## orthorhombic Tl2PdS2 (thallium palladium sulfide) [No. 36]
PET-OMat-S (machine-learned potential) results
energy of formation: -0.36 eV/atom

## orthorhombic Zn2SnGeAs4 [No. 39]
HSE06 results
remark: doubtful: it includes the strain energy of another functional's geometry
energy of formation: -0.22 eV/atom

## Ru3Pt2PdNi6 [Pmm2]
r2SCAN results
remark: doubtful: it includes the strain energy of another functional's geometry
energy of formation: 0.17 eV/atom

## tetragonal intermetallic YAu4Hg2 [No. 139]
PET-OMAD-S (machine-learned potential) results
energy of formation: -0.34 eV/atom

## cubic intermetallic MoCr4Zn [No. 216]
PBEsol results
energy of formation: 0.11 eV/atom

## rhombohedral CuBiS2 (copper bismuth sulfide) [No. 166]
RPA@r2SCAN results
energy of formation: -0.33 eV/atom
measured: CuBiS2 (Pnma): formation enthalpy -138.2 kJ/mol (298 K, EMF)

## cubic intermetallic LiHfPd2 [No. 225]
RPA@r2SCAN results
energy of formation: -0.60 eV/atom

## monoclinic intermetallic SrZn2Sn2 [No. 11]
PET-OMat-S (machine-learned potential) results
energy of formation: -0.37 eV/atom

## monoclinic C6Br6 [No. 14]
rVV10 results
energy of formation: 0.00 eV/atom

## Pd2Pt2Al [I4/mmm]
WC results
remark: doubtful: it includes the strain energy of another functional's geometry
energy of formation: -0.45 eV/atom

## rhombohedral intermetallic AgNi2Sn4 [No. 166]
PBEsol results
energy of formation: -0.21 eV/atom

## triclinic C8Br8O2Te2 [No. 2]
TM results
remark: doubtful: it includes the strain energy of another functional's geometry
energy of formation: 0.09 eV/atom

## triclinic C6H10BrNPbS2 [No. 2]
rVV10 results
energy of formation: -0.25 eV/atom

## trigonal Hg5ZnSTe5 [No. 156]
HSE06 results
energy of formation: -0.30 eV/atom

## rhombohedral Al6TeO12 [No. 148]
MS2 results
remark: doubtful: it includes the strain energy of another functional's geometry
energy of formation: -2.73 eV/atom

## Mn4RhPt [F-43m]
PBEsol results
remark: not the ground state
energy of formation: -0.02 eV/atom

## cubic NbCo2Si (niobium cobalt silicide) [No. 225]
r2SCAN results
energy of formation: -0.39 eV/atom

## CoRu8 [I4/mmm]
PBEsol results
energy of formation: 0.13 eV/atom

## tetragonal BaBi2N2 (barium bismuth nitride) [No. 139]
PET-MAD-S 1.6 (machine-learned potential) results
energy of formation: 0.32 eV/atom

## HfPt7 [Fm-3m]
PET-OMAD-S (machine-learned potential) results
energy of formation: -0.53 eV/atom

## triclinic Li2ZnSiTe4 [No. 1]
SG4 results
remark: doubtful: it includes the strain energy of another functional's geometry
energy of formation: -0.37 eV/atom

## monoclinic Ni3Bi2Te2 (nickel bismuth telluride) [No. 12]
r2SCAN results
energy of formation: -0.12 eV/atom

## Sr3In2O5Te [P4/mmm]
SCAN results
remark: doubtful: it includes the strain energy of another functional's geometry
energy of formation: -2.29 eV/atom

## rhombohedral intermetallic MgTa2Pt4Zn [No. 166]
HSE06 results
remark: doubtful: it includes the strain energy of another functional's geometry
energy of formation: -0.68 eV/atom